According to rev-vdW-DF2, the band of the bend of OH bonded to Si (mixed with the motion of the slab's own bonds; Si-O stretch of OH bonded to Si; the 2nd highest in wavenumber of 3 such; one mode per cell) at the reacting site before the step O-H* + SiMe3(OEt) → O-SiMe2(OEt)* + CH4 on amorphous SiO2 slab bearing 4.1 OH per square nanometer of surface (A_cell = 1.5 nm²) (remark: such values missed their lab check in r2SCAN+rVV10; one small patch, and a learned potential made the glass; less sure, as it couples to atoms that were held) has an ω_harm of 851 cm^-1.